Crystal	Symmetry	System	Theory	Electron work function [eV]
HfZrTa2Si2	#107	(100) face, 5.7 Å thick film	BEEF-vdW	4.18
TaPt2	#71	(010) face, 9.8 Å thick film	MVS	4.63